{"formula": "bare TiN(100)", "case": "surface Ti atom (bonded to 5 N, and to S of the adsorbate; 0.1 Å below the adsorbate-free surface's top heavy atom) beside intact adsorbed thiophene, coverage 0.86 per nm²", "xc": "r²SCAN+rVV10", "shortest Ti–N bond length [Å]": 2.08, "largest bond length d(Ti–N) [Å]": 2.14, "surface–adsorbate Ti–S bond length [Å]": 2.57}